PBEsol run on CaZn2GaAl (space group I-4m2), Cd substituting for Zn, 1 in 10 finished: DOS near E_F (about ±0.4 eV) = 0.345 states/eV per atom
HSE06 run on Ti6PtGe2 (space group P-62m), (10-10) surface, 6.2 Å film finished: work function φ = 4.15 eV
r²SCAN run on orthorhombic In2AlP3 (indium aluminum phosphide) (space group C222), V_P⁰ defect (next to 1 Al and 3 In), 24 atoms/cell finished: mean radial shift ⟨Δr⟩ of the defect's first neighbours (negative if inward) = -0.114 Å, maximum displacement of a host atom from its unrelaxed position = 0.518 Å
BEEF-vdW run on tetragonal ZrCo4P2 (zirconium cobalt phosphide) (space group P4_2/mnm) finished: magnetic moment = 0.23 μB per atom
PBEsol run on TiNiAl6 (space group C2/m), (010) surface, 7.8 Å film finished: mean nearest-neighbor separation = 2.574 Å, separation of the film's two opposite outermost atomic planes = 6.431 Å, separation of the closest pair of atoms = 2.382 Å
PBEsol run on CoPdSn2 (space group P-3m1), (10-10) surface, 13.6 Å film finished: mean nearest-neighbor separation = 2.564 Å, separation of the film's two opposite outermost atomic planes = 12.04 Å, separation of the closest pair of atoms = 2.483 Å
HSE06 run on MgPtIn intermetallic, (100) slab, around 14 Å in thickness finished: work function φ = 3.90 eV
SCAN+rVV10 run on Sr2Rh (space group Fm-3m), (311) surface, 10.9 Å film (remark: doubtful: the cells may differ in a second way, such as a distortion that only some of them made, so their differences needn't come from the stated change) finished: DOS near E_F (about ±0.2 eV) = 0.636 states/eV per atom
PBEsol run on tetragonal MgScZr2 intermetallic (space group P4mm), (110) face, thickness t = 11.1 Å finished: work function φ = 3.62 eV
HSE06 run on orthorhombic Cu2CdSiTe4 (space group Fmm2) (remark: doubtful: a label or description may not fit the structure that was computed) finished: unit cell dimension a = 8.712 Å, lattice parameter b = 8.715 Å
r²SCAN run on hexagonal TiW2AlC2 (titanium tungsten aluminum carbide) (space group P6_3/mmc), Si_Al defect, 1/8 substitution finished: DOS near E_F (about ±0.4 eV) = 0.433 states/eV per atom
r²SCAN run on tetragonal V5WRu4 intermetallic (space group P4/mmm) finished: unit cell dimension a = 3.007 Å, c lattice constant = 14.99 Å, density = 10.32 g cm⁻³, mean nearest-neighbor separation = 2.590 Å, separation of the closest pair of atoms = 2.580 Å
PET-MAD-S 1.6 (machine-learned potential) run on Li2HfCl6 (space group R-3) (remark: doubtful: it includes the strain energy of another functional's geometry) finished: formation energy from the elements = -2.13 eV per atom
PBEsol run on rhombohedral MgCd5S6 (magnesium cadmium sulfide) (space group R3), Cu_Cd defect (site 3 of 3), 1/20 substitution finished: substitutional energy = 1.72 eV
r²SCAN run on Cs2ZrI3Cl3 (space group Fmm2), Te substituting for Cl (site 2 of 2), 16.7% Te finished: total spin moment per cell = 1 Bohr magnetons, maximum atom-resolved spin moment = 0.438 Bohr magnetons
MACE-MPA-0 (machine-learned potential) run on KNaCu2Te2 (space group P-3m1), Bi substituting for Te, 1 in 8 finished: substitutional energy = 1.50 eV
HISS run on trigonal AlGeTe3 (space group P-31m), 2D sheet, 1L finished: average electron effective mass = 0.54 m_e
OFR2 run on triclinic Bi2S3 (bismuth sulfide) (space group P-1), Si_Bi defect (site 2 of 3), 1/12 substitution finished: calculated max. energy gap near E_F = 0.945 eV, calculated HOMO-LUMO gap = 0.000 eV [observed: undoped Bi2S3 (phase not stated): band gap = 1.3 eV (direct, approximate)]
r²SCAN run on tetragonal IrO2 (iridium oxide) (space group P4_2/mnm), Se_Ir defect, 25% Se-doped finished: DOS near E_F (about ±0.4 eV) = 0.443 states/eV per atom
LDA run on trigonal Ca2SnTe3 (calcium tin telluride) (space group P-3m1), (11-20) face, thickness t = 8.9 Å finished: IP = 4.70 eV
LDA run on monoclinic Al2Te3 (aluminum telluride) (space group Cc), (010) face, thickness t = 12.7 Å (remark: doubtful: it includes the strain energy of another functional's geometry) finished: E_surf = 0.45 J/m^2
r2SCAN+D3(BJ)-ATM run on TiP2S6 (space group R3), neutral Ti vacancy, 36-atom cell, from the pure elements finished: formation energy E_f = 8.84 eV
rev-vdW-DF2 run on Ca2Au3InAl4 (space group P-4m2), neutral N interstitial, 30-atom cell finished: DOS near E_F (about ±0.4 eV) = 0.406 states/eV per atom
optB88-vdW run on orthorhombic Hf2NbZr3GeSi2 (space group Amm2) finished: DOS near E_F (about ±0.4 eV) = 0.515 states/eV per atom